Computed values

La₂CoAuC (P4/mmm) was studied in r²SCAN, where its Vzz at the Au nucleus equals -1.11 ×10²¹ V/m², its asymmetry parameter η of the Au EFG tensor equals 0.00, its magnitude of the Au quadrupole coupling constant equals 14.7 MHz and its highest Au NQR frequency equals 7.33 MHz.

Within r²SCAN, Ba₃AcIr₂O₉ (P6₃/mmc) is found to have a Vzz at the Ir nucleus of 30.8 ×10²¹ V/m², an asymmetry parameter η of the Ir EFG tensor of 0.00, a magnitude of the Ir quadrupole coupling constant of 608 MHz and a highest Ir NQR frequency of 304 MHz.